{"compound": "zinc-blende AlAs", "space_group": "F-43m", "system": "Zr on Al's site, in the growth that favours it most, with chemical potentials relative to the elements of -2.46 eV for Zr and -1.04 eV for Al", "method": "r2SCAN with HSE06 band edges + a polaron self-interaction correction", "remark": "not checked against measurements", "ΔEf(q = 0) with the Fermi energy at the VBM [eV]": 2.47}
{"compound": "zincblende zinc monoselenide", "system": "F_{i}, best-case growth conditions for incorporation, μ_F = -3.05 eV with the elemental standard state as zero", "method": "r2SCAN with HSE06 band edges", "remark": "a lower state may be missing; not checked against measurements", "ΔEf(q = +1) with the Fermi energy at the VBM [eV]": 1.59, "ΔEf(q = -1) with the Fermi energy at the VBM [eV]": 2.20, "defect formation energy E^f for a mid-gap Fermi level [eV]": 0.99}
{"compound": "3C-carborundum", "space_group": "F-43m, No. 216", "system": "Sb_{C}, under the most favourable growth conditions for the dopant, Δμ_Sb = 0 eV and Δμ_C = -0.59 eV relative to the elemental phases", "method": "r2SCAN with HSE06 band edges + a hydrogenic model with r2SCAN's band mass", "remark": "not converged with the cell's size; not checked against measurements", "ΔEf(q = 0) with the Fermi energy at the VBM [eV]": 7.00}
{"compound": "GeSi3", "space_group": "P-4m2, No. 115", "system": "Sb_{Ge}, ordered alloy, under the most favorable growth conditions for the defect, Δμ_Sb = 0 eV and Δμ_Ge = 0 eV relative to the elemental phases", "method": "r2SCAN with HSE06 band edges", "remark": "not checked against measurements", "ΔEf(q = +1) with the Fermi energy at the VBM [eV]": 0.20, "defect formation energy E^f for a mid-gap Fermi level [eV]": 0.66}
{"compound": "rhombohedral germanium(II) telluride", "system": "Fe_{Ge}, under the most favourable growth conditions for the dopant, Δμ_Fe = -0.13 eV and Δμ_Ge = 0 eV relative to the elemental phases", "method": "r2SCAN+rVV10 with HSE06 band edges", "remark": "not checked against measurements", "ΔEf(q = +1) with the Fermi energy at the VBM [eV]": 0.91, "ΔEf(q = 0) with the Fermi energy at the VBM [eV]": 0.74, "ΔEf(q = -1) with the Fermi energy at the VBM [eV]": 1.23, "defect formation energy E^f for a mid-gap Fermi level [eV]": 0.74}
{"compound": "Al7ScN8", "space_group": "Cm, No. 8", "system": "Mo_{i}, ordered alloy, at the chemical-potential limit that minimizes the defect formation energy, μ_Mo = 0 eV referenced to the element", "method": "r2SCAN with HSE06 band edges", "remark": "a lower state may be missing; not checked against measurements", "ΔEf(q = +1) with the Fermi energy at the VBM [eV]": 4.46, "ΔEf(q = 0) with the Fermi energy at the VBM [eV]": 8.52}
{"compound": "wurtzite zinc monoxide", "space_group": "P63mc, No. 186", "system": "Si_{O}, under the most favourable growth conditions for the dopant, Δμ_Si = -2.73 eV and Δμ_O = -3.28 eV relative to the elemental phases", "method": "r2SCAN with HSE06 band edges + a hydrogenic model with r2SCAN's band mass", "remark": "not checked against measurements", "ΔEf(q = +1) with the Fermi energy at the VBM [eV]": 3.49, "ΔEf(q = 0) with the Fermi energy at the VBM [eV]": 6.00}
{"compound": "2H-tungsten(IV) sulfide", "system": "Mn_{W}, under the most favourable growth conditions for the dopant, Δμ_Mn = -2.13 eV and Δμ_W = -2.34 eV relative to the elemental phases", "method": "r2SCAN+rVV10 with HSE06 band edges", "remark": "not checked against measurements", "ΔEf(q = +1) with the Fermi energy at the VBM [eV]": 1.52, "ΔEf(q = 0) with the Fermi energy at the VBM [eV]": 1.77, "ΔEf(q = -1) with the Fermi energy at the VBM [eV]": 2.67, "ΔEf(q = -2) with the Fermi energy at the VBM [eV]": 4.11, "defect formation energy E^f for a mid-gap Fermi level [eV]": 1.77}